Simulation summary

| crystal | space group | system | functional | remark | result |
|---|---|---|---|---|---|
| ZrSi<sub>2</sub> | Cmcm | Co impurity, rich limits set by the pure elements or spontaneous vacancies, ignoring other compounds | r2SCAN meta-GGA | not checked against measurements | equilibrium activation energy of diffusion as an interstitial, from its most stable site (Zr-rich) 3.78 eV; equilibrium activation energy of diffusion as an interstitial, from its most stable site (Si-rich) 3.78 eV |
| RuSi | Pm-3m | Al impurity, rich limits set by the pure elements or spontaneous vacancies, ignoring other compounds | r2SCAN meta-GGA | not checked against measurements | equilibrium activation energy of diffusion as an interstitial, from its most stable site (Ru-rich) 9.01 eV; equilibrium activation energy of diffusion as an interstitial, from its most stable site (Si-rich) 8.74 eV |